Within PBE+D3(BJ), In2AlGa5N2As6 (Cm) (remark: doubtful: it includes the strain energy of another functional's geometry) is found to have a mixing energy relative to InGa₃NAs₃ and InAl₃NAs₃ in the Pmm2 structure of -7.505 meV atom⁻¹.